Computed values

## hydroxylated α-Al2O3(0001) slab bearing 15.3 bridge-bonded OH per nm², etch step *Al + *OH + HF(g) + H2O(g) → *Al-F + H2O(g) + H2O(g) (HF turning OH into H2O, with H2O as the proton's relay), surface area of 1.37 nm² per cell
r2SCAN+rVV10 results
remark: a surface atom is also pulled from its site
zero-point contribution to the reaction energy with reactants and products both at infinite separation: -0.02 eV

## monoclinic HfO2 (space group P21/c), Br on O's site, charge 0, spin 1/2, on the O site with 3 Hf at a mean 2.08 Å, about C1 symmetry, nucleus: Hf with 7 O at 2.05 to 2.24 Å, 3.47 Å from the atom with the most spin
DD-PBE0 on HSE06 geometries results
remark: hardly checked against measurements for such a metal; the orbital term is left out, and may be large; the isotropic part lacks core polarization
¹⁷⁷Hf Fermi contact hyperfine interaction: 8.83 MHz
¹⁷⁷Hf anisotropic hyperfine parameter b (A∥ = a + 2b): -0.34 MHz

## wurtzite AlN (space group P63mc), Be on Al's site next to Ti on Al's site, charge 0, atom: N with 1 Ti at 1.88 Å, 2 Al at 1.89 Å and 1 Be at 1.93 Å, 1.9 Å from the defect
r2SCAN ΔSCF results
remark: such values missed their lab check
ΔEB(N 1s) relative to the perfect crystal: -0.18 eV
initial-state contribution to the N 1s core-level shift relative to the perfect crystal: 0.23 eV
screening contribution to the N 1s binding-energy shift with respect to the pristine crystal: -0.41 eV

## a-SiO2 with F (reconstructed), one impact of a neutral 5 eV Cl atom, normal incidence, impact line 0.56 Å from a F atom 1.4 Å below the top and 0.92 Å from a Si atom 2.3 Å below the top, slab at 0 K
r2SCAN molecular dynamics results
remark: the total energy wasn't well conserved; one trajectory, not a mean; a learned potential made the glass
largest recoil energy imparted to any one oxygen atom of the target: 0.34 eV
largest recoil energy imparted to any one silicon atom of the target: 0.48 eV
largest recoil energy imparted to any one fluorine atom of the target: 2.77 eV

## ALD surface step NH3* + I* → NH2* + HI* on Mo(321) with 6.3 nm⁻² of preadsorbed I, in-plane cell area 1.11 nm²
harmonic transition-state theory on rev-vdW-DF2 results
remark: this method missed its lab check on clean surfaces' barriers
log10 of the forward rate constant in site⁻¹ s⁻¹ at 200 °C and unit coverages: -6.7
log10 of the forward rate constant in site⁻¹ s⁻¹ at 300 °C and unit coverages: -3.4
log10 of the forward rate constant in site⁻¹ s⁻¹ at 400 °C and unit coverages: -1.1

## a-In-Zn-O (cation ratio In:Zn = 2:1), H atom (of a hydroxyl; nearest O at 0.975 and 2.02 Å; its O has Zn at 1.96 Å (which has 4 O), In at 2.30 Å (6 O), In at 2.30 Å (5 O)) at interstitial H (charge +1; as a hydroxyl; nearest metals In at 2.6 Å, Zn at 2.6 Å, In at 2.7 Å, In at 2.7 Å and In at 3.0 Å)
LAK on r2SCAN geometries results
remark: such values missed their lab check, which had only other elements; a learned potential made the glass; includes a lasting rearrangement of the glass
²H quadrupole coupling C_Q (eQV_zz/h): 0.266 MHz
asymmetry parameter of the nuclear quadrupole interaction: 0.05

## reaction Ni(CH2CHCH2)(Cp)* → Ni(cyclo[CCHCHCHCH])(CH2CHCH2)* + H* on Ni-terminated δ-Ni2Si(100) (axes b < a < c) precovered with 22.9 Ni per nm², in-plane cell area 1.05 nm²
harmonic transition-state theory on rev-vdW-DF2 results
remark: this method missed its lab check on clean surfaces' barriers; an adsorbate's ring lies on the surface, and has nearly left its metal; an adsorbed state may be short-lived; the program warned about an electronic state; may be too fast, as any rise to the separated fragments isn't counted
log10 of the forward rate coefficient in s⁻¹ at 200 °C: 6.2
log10 of the forward rate coefficient in s⁻¹ at 300 °C: 7.3
log10 of the forward rate coefficient in s⁻¹ at 400 °C: 8.1

## elementary step *EtCp + *O → *cyclo[C(CH2CH2)CHCHCHCH] + *OH over Ir(100)
harmonic transition-state theory on rev-vdW-DF2 results
remark: this method missed its lab check on barriers
log10 of the forward rate constant in site⁻¹ s⁻¹ at 200 °C and unit coverages: 3.7
log10 of the forward rate constant in site⁻¹ s⁻¹ at 300 °C and unit coverages: 5.1
log10 of the forward rate constant in site⁻¹ s⁻¹ at 400 °C and unit coverages: 6.1
lg(k_rev/s⁻¹) at 300 °C, site-normalised, unit coverages: 1.8

## 4H-SiC(000-1), with one H on each top C atom, etch step (*Si)2CH2 + H(g) → (*Si)CH3 + *Si• (H• breaking the C-Si back bond, from the C side; once the site has reacted with 1 H2), 0.98 nm² cell
r2SCAN+rVV10 results
remark: on the hexagonally stacked one of this polytype's two terraces
r(C–H) (newly formed bond, product): 1.10 Å

## reaction Rh(EtCp)(cod)* → Rh(EtCp)* + cod* on Rh(211), cod: 1,5-cyclooctadiene
optB88-vdW//rev-vdW-DF2 results
remark: the same calculation in rev-vdW-DF2 missed its lab check; an adsorbate's ring lies on the surface, and has nearly left its metal; the barrier may be far too high, as the path may not begin at the reactant's lowest pose; DFT didn't follow the whole path
reaction barrier measured from the adsorbed reactant: 0.45 eV

## Ti interstitial in a-Ru50Zr50, relaxed from the largest voids, site-averaged
r2SCAN results
remark: not checked against measurements; a learned potential made the glass
insertion energy relative to bulk Ti: -0.09 eV

## gallium at the coincidence-lattice interface of copper (111) with the nitrogen-terminated (0001) face of WC-type TaN, 0.66 nm² of interface per solute atom, surface cell ratio 4:3, relative rotation 30°, residual TaN strain -0.6% / -0.6%
RPBE results
remark: the same calculation in r2SCAN missed its lab check; an idealized interface, with no sites tried inside the TaN; the fracture surfaces are metastable
effect of solute on work of separation, per solute atom, Rice-Wang (positive = cohesion-enhancing, negative = embrittling), Cu-side fracture surface carrying the solute: -0.29 eV

## self-trapped holes (a peroxide at charge +2) in amorphous Ga-Zn oxide (Ga:Zn = 1:2), Fermi level at the conduction band minimum, against the perfect film
HSE06 results
remark: a learned potential made the glass; not checked against measurements, and a related check on crystals missed
standard deviation of the site-resolved formation energy at the valence band maximum (q = +2): 0.54 eV

## elemental silicon-I, (Bi(Si)–Se(Si)) defect complex, M_tot = 0 μ_B at q = +1, M_tot = 1 μ_B at q = 0
HISS results
remark: it has rearranged away from the named sites; such barriers missed their lab check, and real ones can be far lower
Marcus barrier for electron capture in charge state +1: 0.04 eV

## AlEt3 adsorbed on fluorinated rutile TiO2(110), with 5.2 terminal F and 5.2 bridging F per nm², intact molecule, surface coverage 0.87 nm^-2
r2SCAN+rVV10 results
remark: the gap nearly closes, so it's sensitive to the cell and method; the surface is metastable, as it has a lower form; at best metastable, as a reacted form is lower in r2SCAN+rVV10
E_def,surf: 0.17 eV
molecular deformation energy on adsorption: 0.19 eV
interaction energy between the deformed adsorbate and the deformed surface: -1.11 eV
nonlocal correlation contribution to the adsorption energy (dispersion): -0.49 eV

## near-surface P out-diffusion in Ru(10-10), 1.4 phosphorus atoms per square nanometre, from its most stable site 2.15 to 4.3 Å down to its most stable site on the surface
rev-vdW-DF2 results
remark: not checked against measurements; metastable, as a structure with a displaced host atom lies over 1 eV lower; the saddle leads to a state with a displaced host atom; not the effective barrier, as the route passes a lower minimum that would trap the atom
ETS − EIS without zero-point energy: 0.00 eV

## bare β-Si3N4(0001), Si atom (in SiH2; bonded to 2 H, and to N and Si of the surface) of reacted Si2H6 (split into SiH2 (on N and Si), H (on Si) and SiH3 (on N and Si)), coverage 0.67 per nm²
HSE06 ΔSCF on r2SCAN+rVV10 geometries results
remark: not checked against measurements; the surface is metastable, as it has a lower form; other products may be lower
Si 2p3/2 core-electron binding energy shift (ΔCEBE) relative to Si bound to 3 H and Si in an isolated Si2H6 molecule: -0.32 eV

## a single Os adatom on bare NiSi(010), in the setting Pnma, whose b is the shortest axis
RPBE results
remark: the same calculation in r2SCAN+rVV10 missed its lab check on metal adatoms; the thin slab distorts; the surface is metastable, as it has a lower form
energy change on adsorbing an isolated atom on the surface (negative if bound): -7.258 eV

## a-In-Ga-O (cation ratio In:Ga = 2:1), O atom (bonded to 4 In at 2.11 to 2.18 Å) (the higher in coupling of 2 such), defect-free, melt-quenched sample 5
r2SCAN results
remark: such values missed their lab check; a learned potential made the glass
¹⁷O quadrupole coupling C_Q (eQV_zz/h): 2.71 MHz
asymmetry parameter of the nuclear quadrupole interaction: 0.26

## a-Ga-Zn-O (cation ratio Ga:Zn = 5:1), H atom (neighbours Ga at 1.58 Å (which has 3 O), Ga at 2.02 Å (4 O); nearest O at 2.48 and 2.58 Å) at an O vacancy holding two H (charge +2; as one H on metal and a hydroxyl; the missing O was bonded to 3 Ga; nearest metals Ga at 1.8 Å, Ga at 2.0 Å, Ga at 2.2 Å, Ga at 3.1 Å and Zn at 3.6 Å)
r2SCAN results
remark: such values missed their lab check, which had only other elements; a learned potential made the glass
²H quadrupole coupling C_Q (eQV_zz/h): 0.083 MHz
asymmetry parameter of the nuclear quadrupole interaction: 0.13

## SiH4* → SiH3* + H* on F-precovered, Si-terminated tetragonal MoSi2(112) (16.9 F/nm²), in-plane cell area 1.24 nm²
rev-vdW-DF2 results
remark: this method missed its lab check on clean surfaces' barriers; the surface itself rearranges; the layer rearranges into a higher form than its reference, and a lower one may exist; the layer has a lower arrangement that the search missed; may include a further rebuilding of the surface
reverse activation barrier from the separately adsorbed products: 1.05 eV

## the gas-phase protolysis Ta(CH3O)2Cl3 + CH3OH → Ta(CH3O)3Cl2 + HCl
ωB97M-V//ωB97X-D3(BJ) results
remark: this method missed its lab check on activation energies
enthalpic barrier at 298 K from infinitely separated reactants along the singlet reaction path: -12.0 kJ mol⁻¹

## amorphous indium gallium zinc oxide with an atomic ratio of In:Ga:Zn = 3:2:1, Ga atom (bonded to 4 O; 3.16 Å from the defect) at an O vacancy with one H 2.9 Å away (charge -1; as H on metal; the missing O was bonded to 1 In, 1 Ga and 2 Zn; the metals nearest to the vacant site are Ga at 1.7 Å, In at 1.9 Å, Zn at 2.2 Å, Zn at 2.3 Å and In at 3.6 Å)
LAK on r2SCAN geometries results
remark: such values missed their lab check; a learned potential made the glass; it may ionize in a larger cell; metals trap two of the electrons, and in HSE06 such forms are almost never as stable as charge +1
quadrupole interaction constant C_Q of the ⁷¹Ga nucleus: 8.4 MHz

## polar o-phase (Pca21) Hf0.5Zr0.5O2 (111) layer between two grounded Ir (111) contacts, 6 cation planes thick, ordered alloy, fcc Ir strained to fit the film, abrupt single-domain model, polarization counted from cubic fluorite, with 1/2 O removed and 1/2 N added for each outermost cation at its top interface, at the bottom electrode
PBEsol on r2SCAN+rVV10 geometries results
remark: the same calculation in r2SCAN+rVV10 missed its lab check; includes any change in the interface's bonding
ΔφBn on switching P from pointing toward the electrode to pointing away from it: -0.17 eV

## the reaction Ni(iPr-amd)* → Ni(CH3CH(CH3)NC(CH3)NC(CH3)CH3)* + H* on Al-terminated Ni2Al3(10-11), iPr-amd: N,N'-diisopropylacetamidinate
rev-vdW-DF2 results
remark: this method missed its lab check; the barrier may be too low, as DFT didn't follow the whole path
reaction barrier measured from the adsorbed reactant: 1.61 eV

## a single Zn adatom at a B step (with a triangular microfacet) of Ag(111)
r2SCAN+rVV10 results
step attachment energy at the ascending step edge, relative to the terrace (negative if bound to the step): -0.495 eV

## a-HfOF2, reaction Hf* + 4 F* + 2 SiH4(g) → Hf vacancy + HfH2F2(g) + 2 SiH3F(g) at a top Hf atom (originally bonded to 6 F), surface area of 1.39 nm² per cell
RPBE//r2SCAN+rVV10 results
remark: r2SCAN+rVV10 missed its lab check on which materials etch; one site of one small amorphous model
overall reaction energy per removed atom: 2.98 eV

## third transition state in the aqueous cleavage of the Si-Si bond of SiH3-SiH3 (a cluster model of silicon) by NH2O⁻, 3 further explicit waters, etchant at 1 mol/L, associative path; at this point: H transfer
ωB97M-V/SMD//B3LYP-D4 results
IAO charge on the central Si atom: 0.98 e
IAO partial charge of the leaving silicon atom: -0.06 e

## hafnium(IV) carbide (HfC) (space group Fm-3m), Ni(Hf)
r2SCAN results
remark: not checked against measurements
defect formation energy of dissolved Ni, chemical potentials fixed by bulk Ni and bulk Hf: 6.11 eV